Task: estimate the AM05 result for a neutral V(Al) center (site 2 of 7) in Al7As2Sb5 in Cm, #8 (42-atom cell, chemical potentials of the pure elements) (remark: doubtful: it includes the strain energy of another functional's geometry).
Answer: formation energy 2.59 eV

Q: What does r²SCAN give for a neutral Pt(Pd) center in Y3PtPd2Sn3 in P31m, #157 (27-atom cell, chemical potentials of the pure elements)?
A: The formation energy is -0.66 eV.